Computed values

Formula & System & Theory & Nearest-neighbour Mg–Ru spacing (minimum) [Å] & Nearest-neighbor Mg-Mg distance (shortest) [Å] & Bader charge on the magnesium solute [e] & Additional expansion perpendicular to the boundary plane vs. the clean boundary [Å] \\
\hline
Mg at the (10$\bar{1}$1)[1$\bar{2}$10] symmetric tilt boundary in hexagonal close-packed Ru & occupying Ru lattice sites, 7.6 solutes per nm² & r²SCAN & 2.58 & 2.70 & 1.58 & 0.19 \\